{"compound": "ZnPtF₆", "space_group": "#148", "system": "point defect In_Zn", "method": "r2SCAN with HSE06 band edges", "remark": "further charges may be stable", "free-to-bound emission linewidth at room temperature (hole capture in charge state 0) [eV]": 0.63}
{"compound": "RbBaScSi3O9", "space_group": "P21/c", "system": "Sr on Rb's site", "method": "r2SCAN with HSE06 band edges", "remark": "further charges may be stable", "zero-phonon transition energy for hole capture by the q = 0 defect [eV]": 5.33, "Franck-Condon shift dFC for capture of a hole by a center of charge 0 [eV]": 0.86, "mean phonon energy of the q → q + 1 hole-capture transition with q = 0 [meV]": 64, "lower bound on the electron–phonon coupling strength (Huang–Rhys S) for hole capture at defect charge 0": 13.3, "classical NMP hole-capture barrier (initial charge state 0) [eV]": 5.86, "vertical emission energy for radiative hole capture by the 0 state [eV]": 4.48}
{"compound": "Ba₃CaIr₂O₉", "space_group": "#15", "system": "neutral point defect Vac_Ba, 4e site (0, -0.0, 0.25), under Ba-rich conditions", "method": "DFT-r2SCAN", "formation energy E_f [eV]": 7.00}
{"compound": "tetragonal SrTiO₃", "system": "copper hopping between interstitial positions, charge state +1", "method": "RPA+ on HSE06's orbitals", "remark": "this method missed its lab check", "barrier to long-range migration in 3D [eV]": 1.19}
{"compound": "beta-BaVSi₂O₇", "method": "r2SCAN+U", "E_form [eV/atom]": -3.07}
{"compound": "Heusler Ni₂MnSn", "system": "(100) facet, terminated by 2 Ni over MnSn and, on the other side, terminated by MnSn over 2 Ni", "method": "DFT-r2SCAN", "mean specific surface energy [J/m²]": 1.81, "mean direction-averaged surface stress (tensile positive) [N/m]": 2.0}
{"compound": "RuIn₃", "space_group": "#136", "system": "(100) facet, terminated by 2 In over RuIn₂, from the bulk band edges", "method": "DFT-r2SCAN", "IP [eV]": 4.50}
{"compound": "Sn₃O₄", "space_group": "#135", "system": "point defect C_O, Wyckoff position 8h (0.1, 0.62, 0), at the chemical potential limit most favourable to the defect", "method": "r2SCAN with HSE06 band edges", "remark": "further charges may be stable", "E_f(q = 0, EF = E_VBM) [eV]": 3.78, "E_f(q = -1, EF = E_VBM) [eV]": 4.47, "E_f(q = -2, EF = E_VBM) [eV]": 5.88}
{"compound": "Te₂SO₇", "space_group": "#31", "system": "point defect Vac_Te", "method": "r2SCAN+rVV10 with HSE06 band edges", "remark": "further charges may be stable; The perfect crystal gains by a distortion that a defect or a carrier set off in another calculation, so it is probably unstable at 0 K, and these numbers are for the undistorted form", "number of unpaired electrons in the 0 charge state": 2, "number of unpaired electrons in the -3 charge state": 1, "number of unpaired electrons in the -4 charge state": 0.00}
{"compound": "HoTiGe", "space_group": "#129", "system": "Ho_Ti + Ti_Ho antisite pair, charge: 0", "method": "DFT-r2SCAN", "E_f (close antisite pair) [eV]": 1.64}
{"compound": "V₂O₅", "space_group": "#12", "system": "point defect Liᵢ, Δμ from equilibrium with the host's decomposition products", "method": "r2SCAN+rVV10 with HSE06 band edges", "remark": "further charges may be stable", "defect formation energy at mid-gap [eV]": -0.32}
{"compound": "PbUO₂(SeO₃)₂", "space_group": "#26", "system": "point defect Hᵢ", "method": "r2SCAN with HSE06 band edges", "zero-phonon transition energy for hole capture by the q = 0 defect [eV]": 1.89, "Franck-Condon shift dFC for capture of a hole by a center of charge 0 [eV]": 0.72, "mean phonon energy of the q → q + 1 hole-capture transition with q = 0 [meV]": 79, "classical NMP hole-capture barrier (initial charge state 0) [eV]": 0.48, "vertical emission energy for radiative hole capture by the 0 state [eV]": 1.17, "free-to-bound emission linewidth at room temperature (hole capture in charge state 0) [eV]": 0.59}
{"compound": "MnPt", "space_group": "P4/mmm", "method": "DFT-r2SCAN", "net magnetization [μB/atom]": 0.00}
{"compound": "In6.25Ga0.75Te10", "space_group": "R32", "system": "random alloy", "method": "r2SCAN+rVV10", "E_form [eV/atom]": -0.42}
{"compound": "Bi2SiO5", "space_group": "Cmc21", "system": "Si vacancy", "method": "DFT-HSE06", "(4+/3+) transition level above the valence band [eV]": 0.08, "(4+/3+) transition level below the conduction band [eV]": 3.94, "(+/0) donor level above the valence band [eV]": 0.71, "(+/0) donor level below the conduction band [eV]": 3.32, "(0/-) acceptor level above the valence band [eV]": 1.95, "(0/-) acceptor level below the conduction band [eV]": 2.08}
{"compound": "cubic Ti₃Sb", "system": "(100) facet, terminated by half a layer of Ti over Ti₂Sb", "method": "DFT-r2SCAN", "change in distance of the outermost Ti atoms from the slab midplane on relaxation [Å]": -0.15}
{"compound": "Sr₆Y₂Al₄O₁₅", "space_group": "#5", "system": "point defect Zr_Y", "method": "r2SCAN with HSE06 band edges", "remark": "further charges may be stable", "number of unpaired electrons in the +1 charge state": 0.00, "number of unpaired electrons in the 0 charge state": 1}
{"compound": "CsCeF₅", "space_group": "#14", "system": "(001) facet, terminated by CsF over Cs", "method": "DFT-r2SCAN", "energy of occupied surface states above the valence band maximum [eV]": 0.11, "directionally averaged tensile surface stress [N/m]": 0.3}
{"compound": "rutile GeO2", "space_group": "P42/mnm", "system": "Sb on Ge's site next to a vacancy of Ge", "method": "DFT-r2SCAN", "remark": "the host may rearrange around Sb_Ge–v_Ge(0)", "metastable (0/-) acceptor level above the valence band [eV]": 0.29}
{"compound": "ordered Ta₀.₅Nb₀.₅S₂", "space_group": "#6", "method": "r2SCAN+rVV10", "formation energy relative to the convex hull [meV atom⁻¹]": 0.0, "D_calc [g/cm³]": 5.65, "heat of formation with spin-orbit effects included [eV/atom]": -1.220, "cohesive energy Ec including the spin-orbit interaction [eV/atom]": 5.69}
{"compound": "SrGe₄O₉", "space_group": "#150", "method": "DFT-r2SCAN", "E_form [eV/atom]": -2.08}
{"compound": "double perovskite Sr₂InTaO₆", "system": "point defect N_O, crystallographic site 4e at (0.26, 0.71, 0.04), synthesis conditions most favoring the defect", "method": "r2SCAN with HSE06 band edges", "E_f(q = +3, EF = E_VBM) [eV]": -1.42, "E_f(q = +2, EF = E_VBM) [eV]": -0.59, "E_f(q = +1, EF = E_VBM) [eV]": 1.22, "E_f(q = 0, EF = E_VBM) [eV]": 2.81, "E_f(q = -1, EF = E_VBM) [eV]": 4.91}
{"compound": "ordered CdTe₀.₅Se₀.₂₅S₀.₂₅", "space_group": "#121", "system": "point defect Li_Cd", "method": "r2SCAN+rVV10 with HSE06 band edges", "(0/-) acceptor level above the valence band [eV]": 0.07, "(0/-) acceptor level below the conduction band [eV]": 1.31}
{"compound": "AgCuHgSiSe₄", "space_group": "#82", "system": "(101) facet, terminated by half a layer of Hg over Se, from the bulk band edges", "method": "DFT-HSE06", "EA [eV]": 4.71}
{"compound": "ordered Mg₀.₁₂₅Cd₀.₈₇₅O", "space_group": "#156", "system": "point defect Vac_O, Wyckoff site 1b, x = 1/3, y = 2/3, z = 0.89", "method": "r2SCAN with HSE06 band edges", "remark": "further charges may be stable; Its formation energy is below zero at every Fermi level, so either the crystal takes up this defect in bulk, or a competing phase that would limit it isn't listed", "(2+/0) transition level above the valence band [eV]": 1.05, "(2+/0) transition level below the conduction band [eV]": 0.41}
{"compound": "Cd₂GeAs₄", "space_group": "#62", "system": "(101) facet, terminated by 2 Cd over As", "method": "DFT-r2SCAN", "surface energy γ [J/m²]": 0.50}
{"compound": "KErO₂", "space_group": "#166", "system": "point defect Mg_Er, at the defect's most favorable μ limit", "method": "r2SCAN with HSE06 band edges", "defect formation energy at mid-gap [eV]": -0.24}
{"compound": "Ca₂Sb", "space_group": "#139", "system": "point defect Vac_Ca, 4c site at fractional coordinates (0, 0.5, 0), growth optimized for forming this defect", "method": "r2SCAN+rVV10 with HSE06 band edges", "remark": "further charges may be stable", "defect formation energy at mid-gap [eV]": 0.92}
{"compound": "YbS2", "space_group": "P-1", "system": "(10-2) surface, ending in 7 S over S", "method": "DFT-r2SCAN", "magnetic moment within the atomic spheres of the uppermost Yb atoms [μB]": 0.56}
{"compound": "Ti6In2N", "space_group": "P-3m1", "system": "(10-10) surface, ending in TiIn over 2 Ti", "method": "DFT-r2SCAN", "change in distance of the outermost Ti atoms from the slab midplane on relaxation [Å]": -0.10, "change in distance of the outermost In atoms from the slab midplane on relaxation [Å]": 0.01}
{"compound": "LiReO4", "space_group": "P-1", "system": "(01-1) surface, ending in O over 2 O", "method": "DFT-r2SCAN", "surface energy γ [J/m²]": 0.14}
{"compound": "CeAs₂O₆F₂", "space_group": "#164", "method": "r2SCAN+rVV10", "theoretical band gap [eV]": 1.96}